Calculated properties

[DFT (PBE)] trigonal In2AlP3 (No. 156), Hg dopant on an In site (Hg_In) (site 2 of 2), Hg doping level: 12.5% (remark: doubtful: the moment doesn't fit the electron count, so bands are partly filled on this k-mesh): net μ_spin per cell = 0.500 Bohr magnetons, highest spin magnetic moment among all atomic sites = 0.055 Bohr magnetons